First-principles data

According to PBEsol ΔSCF on r2SCAN+rVV10 geometries, a surface Zn atom (bonded to 4 O, and to F of the adsorbate; 1.0 Å below the adsorbate-free surface's top heavy atom) beside reacted NF3 (split into NO (with O from the slab, on O) and 3 × F (on Zn)) on hydroxylated wurtzite ZnO(0001) with a bridging OH density of 5.6 × 10¹⁴ cm⁻² (coverage = 0.92/nm2) (remark: its lab check passed, but had no case like this; the slab has an unscreened polarization field; the slab's own field lowers the top's lines by roughly 0.2 eV against the substrate's; its calibration, in a metal, may not carry over; other products may be lower) has a Zn 2p3/2 BE (vs. E<sub>vac</sub> of the adsorbate-free surface, one-point calibration to experiment) of 1024.02 eV.